Formula  Case  Functional  Remark  E_seg(9→2), negative = favourable [eV]  ΔE_seg (L9 → L3, sub-dimer-row site), <0 favourable [eV]
H-covered diamond(001)-2×1  neutral S atom on C's site, 1.01 nm² cell  rev-vdW-DF2//r2SCAN+rVV10  r2SCAN+rVV10 missed its lab check; a carrier lies partly on the slab's underside; its electronic state is in doubt; the dopant has lost some of that site's bonds  -5.18  -1.51